With r2SCAN, we obtain for Hf3Ti2Sn3 [P63/mcm] an imaginary part of the interband dielectric function at 0.5 eV of 45, an imaginary part of the interband dielectric function at 0.75 eV of 32, an imaginary part of the interband dielectric function at 1 eV of 21, an imaginary part of the interband dielectric function at 1.25 eV of 22, an imaginary part of the interband dielectric function at 1.5 eV of 21 and an imaginary part of the interband dielectric function at 2 eV of 26.
Calculations on Mg₈IrBi₂ [C2/m] with r2SCAN yield a cell volume per atom of 23 Å^3/atom.